Si(100)-(2×1), with one F on each dimer atom, etch step (*Ge)SiF3 + HF(g) → *GeH + SiF4(g) (HF breaking the last Si-Ge back bond; once the site has reacted with 2 F2; Ge in place of three of the site's Si neighbours), 1.18 nm² cell; r2SCAN+rVV10 (remark: not checked against measurements); adsorption energy before reaction (negative if bound): -0.48 eV; reaction energy at infinite separation of both reactants and products: -1.19 eV
a-SiO2 surface, OH coverage 4.1 nm⁻², etch step (*O)3Si(OH) + HF(g) → (*O)2SiF(OH) + *OH (HF breaking the Si-O back bond, with a neighbouring group of the surface as the proton's relay), at one SiO₄ unit with initial-state Si–O distances of 1.60, 1.63, 1.64 and 1.64 Å, lateral cell area 1.45 nm²; r2SCAN+rVV10 (remark: not checked against measurements; one patch of a glass that a learned potential made; one site of one small amorphous model; the surface is metastable, as it has a lower form); adsorption energy before reaction (negative if bound): -0.66 eV